First-principles data

We ran rev-vdW-DF2 on Cu(acac) adsorbed on Al/Cu-terminated η2-CuAl(001) (axes b < c < a) (acac: acetylacetonate) (remark: this method missed its lab check) and found that its formation energy (against Cu(s), CH4(g), H2O(g) and H2(g)) is 3.41 eV.
When an O atom (bonded to 1 In and 2 Ga; 2.96 Å from the defect) at an O vacancy holding one H (charge +1; as H on metal; the missing O was bonded to 2 Ga and 1 Zn; nearest metals Ga at 1.9 Å, Ga at 1.9 Å, Zn at 2.3 Å, Zn at 3.6 Å and Zn at 3.7 Å) in non-crystalline In–Ga–Zn oxide with [In]:[Ga]:[Zn] = 1:4:1 is calculated with r²SCAN (remark: not checked against measurements; a learned potential made the glass; without the cell's charged background, about 0.2 eV higher per unit of positive charge; with the core hole its sign may differ), the initial-state O 1s binding-energy shift (relative to its element's mean in the defect-free film) is 0.24 eV and the initial-state O 1s binding-energy shift (relative to the same atom without the defect) is 0.14 eV.